{"compound": "Ga10AlInSb8As4", "space_group": "P1", "method": "DFT-r2SCAN", "remark": "doubtful: the gap is so narrow that the bands may be inverted", "hole conductivity effective mass (directional harmonic mean) [m₀]": 0.056}
{"compound": "triclinic HgZnTe2", "space_group": "P1", "system": "neutral Zn_i center, 24-atom cell, chemical potentials of the pure elements", "method": "DFT-PBEsol", "E_f [eV]": 0.55}
{"compound": "NbRh", "space_group": "Pmma", "system": "(001) surface, 14.4 Å film", "method": "DFT-HSE06", "vacuum work function [eV]": 4.38}
{"compound": "MgCd2Zn2S5", "space_group": "Cm", "method": "r²SCAN+D4", "hole conductivity effective mass (directional harmonic mean) [m₀]": 0.501}